Relaxed structures from a DFT study of B at the Σ9 (221)[1-10] symmetric tilt grain boundary in bcc W

They can include metastable forms and reference structures, such as a clean host or a free molecule. Learned potentials proposed many of the starting structures, and made any amorphous part.

A bicrystal and its third vector (W148), relaxed in r2SCAN:
148
Lattice="11.2041 -6.7224 0 2.2408 6.7224 0 0 0 26.5368" pbc="T T T"
W 1.914 5.357 0.005
W 10.331 -1.677 0.236
W 1.039 2.963 0.793
W 5.7 2.999 0.771
W 7.986 -3.818 0.974
W 3.437 1.227 1.164
W 10.158 -5.341 1.296
W 7.954 1.395 1.28
W 1.155 0.066 1.927
W 5.783 0.05 1.889
W 10.198 0.085 2.02
W 3.472 -1.501 2.435
W 7.996 -1.497 2.436
W 12.377 -1.504 2.51
W 3.444 3.729 2.734
W 5.72 -2.991 2.804
W 10.176 -3.001 2.935
W 5.686 2.247 3.423
W 7.944 -4.49 3.535
W 1.223 2.249 3.465
W 10.193 -5.963 4.036
W 3.46 0.766 3.952
W 7.939 0.769 3.997
W 5.708 -0.763 4.497
W 3.46 5.954 4.519
W 10.18 -0.753 4.58
W 5.699 4.472 5.014
W 7.942 -2.235 5.055
W 12.424 -2.249 5.067
W 3.456 2.994 5.526
W 7.937 2.99 5.537
W 10.189 -3.732 5.6
W 1.227 1.499 6.107
W 5.693 1.495 6.064
W 10.183 1.502 6.128
W 3.458 0 6.592
W 7.937 -0.005 6.629
W 12.43 0.002 6.655
W 5.698 -1.505 7.129
W 3.46 5.226 7.14
W 10.185 -1.497 7.184
W 7.939 -3.002 7.718
W 12.427 -2.99 7.719
W 5.696 3.733 7.652
W 10.185 -4.472 8.235
W 3.462 2.246 8.195
W 7.933 2.234 8.183
W 5.69 0.74 8.677
W 1.235 0.778 8.738
W 10.179 0.758 8.745
W 3.462 -0.758 9.222
W 7.931 -0.787 9.256
W 12.428 -0.749 9.289
W 3.456 4.51 9.744
W 5.691 -2.261 9.762
W 10.182 -2.261 9.818
W 5.687 2.997 10.31
W 7.92 -3.752 10.486
W 1.243 3.014 10.47
W 7.879 1.482 10.737
W 10.203 -5.21 10.822
W 3.517 1.506 10.816
W 5.671 -0.105 11.264
W 10.12 -0.076 11.333
W 1.322 -0.028 11.338
W 3.454 -1.416 11.946
W 7.882 -1.386 11.985
W 12.423 -1.225 12.057
W 3.514 3.828 12.294
W 5.528 -3.001 12.43
W 10.161 -2.973 12.489
W 5.873 1.68 13.015
W 8.659 1.35 13.246
W 11.531 -5.357 13.273
W 8.968 -5.327 13.263
W 3.114 1.677 13.505
W 7.745 -2.999 14.039
W 12.406 -2.963 14.062
W 5.459 3.818 14.243
W 10.008 -1.227 14.432
W 5.491 -1.395 14.549
W 3.286 5.341 14.565
W 7.662 -0.05 15.158
W 12.289 -0.066 15.195
W 3.247 -0.085 15.289
W 5.449 1.497 15.705
W 9.973 1.501 15.703
W 1.068 1.504 15.778
W 10.001 -3.729 16.003
W 7.725 2.991 16.073
W 3.268 3.001 16.204
W 7.759 -2.247 16.692
W 12.222 -2.249 16.733
W 5.501 4.49 16.803
W 9.985 -0.766 17.22
W 5.505 -0.769 17.265
W 3.252 5.963 17.305
W 9.985 -5.954 17.788
W 3.265 0.753 17.848
W 7.737 0.763 17.765
W 7.746 -4.472 18.283
W 1.02 2.249 18.336
W 5.503 2.235 18.323
W 5.508 -2.99 18.805
W 9.989 -2.994 18.794
W 3.256 3.732 18.868
W 7.752 -1.495 19.333
W 3.262 -1.502 19.396
W 12.218 -1.499 19.376
W 1.015 -0.002 19.924
W 5.508 0.005 19.897
W 9.987 0 19.861
W 9.985 -5.226 20.408
W 7.747 1.505 20.398
W 3.26 1.497 20.453
W 7.749 -3.733 20.92
W 1.018 2.99 20.988
W 5.506 3.002 20.986
W 5.512 -2.234 21.451
W 9.983 -2.246 21.464
W 3.26 4.472 21.504
W 7.755 -0.74 21.946
W 3.266 -0.758 22.013
W 12.21 -0.778 22.006
W 5.514 0.787 22.525
W 9.983 0.758 22.49
W 1.017 0.749 22.557
W 9.989 -4.51 23.012
W 7.754 2.261 23.03
W 3.263 2.261 23.086
W 7.758 -2.997 23.579
W 12.201 -3.014 23.738
W 5.525 3.752 23.754
W 5.566 -1.482 24.005
W 9.928 -1.506 24.085
W 3.242 5.21 24.091
W 7.774 0.105 24.532
W 12.123 0.028 24.606
W 3.325 0.076 24.601
W 9.991 1.416 25.214
W 1.021 1.225 25.325
W 5.562 1.386 25.254
W 9.931 -3.828 25.562
W 7.917 3.001 25.698
W 3.284 2.973 25.757
W 7.572 -1.68 26.284
W 4.786 -1.35 26.514
W 4.476 5.327 26.532
